revPBE run on tungsten diphosphide (WP₂) (Cmc2₁), (010) surface, 11.1 Å thick layer finished: average DOS within approximately ±0.2 eV of the Fermi level = 0.351 states/eV per atom
DFT-PBEsol run on WAlAs (tungsten aluminum arsenide) (I4mm), (110) surface, 11.6 Å thick layer finished: average DOS within approximately ±0.2 eV of the Fermi level = 0.599 states/eV per atom
DFT-PBE run on HfTi₅N₆ (hafnium titanium nitride) (C2/m), (100) surface, 19.4 Å thick layer finished: average DOS within approximately ±0.2 eV of the Fermi level = 0.448 states/eV per atom
DFT-PBEsol run on FeCoPtNi (Pmm2), (110) surface, 8.4 Å film finished: average DOS within approximately ±0.2 eV of the Fermi level = 1.040 states/eV per atom, spin polarization near the Fermi level = -63.75 %, maximum local spin moment = 2.897 μB